Compound	System	Theory	Remark	Result
clean TiN(100) slab	surface Ti atom (bonded to 5 N, and to C of the adsorbate; 0.1 Å below the adsorbate-free surface's top heavy atom) beside intact adsorbed CH2, adsorbed at a surface density of 0.86 × 10¹⁴ per cm²	PBEsol ΔSCF on r2SCAN+rVV10 geometries	its lab check passed, but had no case like this; its calibration, in a metal, may not carry over	Ti 2p3/2 BE (vs. EF, one-point calibration to experiment) 454.84 eV
clean anatase TiO₂(101)	surface Ti atom (bonded to 5 O, and to Cl of the adsorbate; 0.8 Å below the adsorbate-free surface's top heavy atom; one of 2 alike) beside reacted SiHCl3 (split into Cl2HSi (on O and Ti) and Cl (on Ti)), adsorbed at a surface density of 0.86 × 10¹⁴ per cm²	r2SCAN ΔSCF on r2SCAN+rVV10 geometries	its lab check passed, but had no case like this; its calibration, in a metal, may not carry over; other products may be lower; less sure for a transition metal in a compound	Ti 2p3/2 BE (vs. E_vac of the adsorbate-free surface, one-point calibration to experiment) 463.24 eV